With r2SCAN+rVV10, we obtain for WS2 (2H, freestanding monolayer, 2% biaxial tension) with S in place of one W atom (remark: not checked against measurements) a formation energy when neutral (from α-S and bcc W) of 5.75 eV, a formation energy at q = 0 under tungsten-rich conditions of 7.00 eV and a formation energy at q = 0 under sulfur-rich conditions of 3.24 eV.